Computed values

trigonal Na$_{3}$F$_{5}$ (P$\bar{3}$m1, trigonal) was studied in r²SCAN, where its high-frequency dielectric constant equals 2.01, its frequency of the lowest Γ-point optical mode equals 62 cm⁻¹ and its top of the phonon spectrum at Γ with the LO–TO correction applied equals 681 cm⁻¹.
BaSe3 (P-421m) was studied in r²SCAN, where its high-frequency dielectric constant equals 7.26.